{"compound": "HfNbMn4", "space_group": "P63mc, hexagonal", "system": "(10-13) face", "method": "PBEsol", "surface formation energy [J/m²]": 3.09}
{"compound": "Ba3Mn2Cu4As2Te4", "space_group": "I4/mmm, tetragonal", "system": "(001) face", "method": "r2SCAN+rVV10", "surface formation energy [J/m²]": 0.64}
{"compound": "Ra2Sb2Te3", "space_group": "R-3m, rhombohedral", "system": "(0001) face", "method": "r2SCAN+rVV10", "surface formation energy [J/m²]": 0.39}
{"compound": "CsK2LiGe4", "space_group": "Pnma, orthorhombic", "system": "(001) face", "method": "r²SCAN", "surface formation energy [J/m²]": 0.24}
{"compound": "Cs8VAs14O3F", "space_group": "P1, triclinic", "system": "(10-1) face", "method": "r2SCAN+rVV10", "surface formation energy [J/m²]": 0.16}
{"compound": "Mg3NbFeCo", "space_group": "F-43m", "system": "(110) surface", "method": "r²SCAN", "surface formation energy [J/m²]": 1.43}
{"compound": "CaB2O4", "space_group": "P21", "system": "(010) surface", "method": "r²SCAN", "surface formation energy [J/m²]": 0.94}
{"compound": "Mn4Pd3Zn", "space_group": "Pmmm, orthorhombic", "system": "(100) face", "method": "r²SCAN", "surface formation energy [J/m²]": 1.62}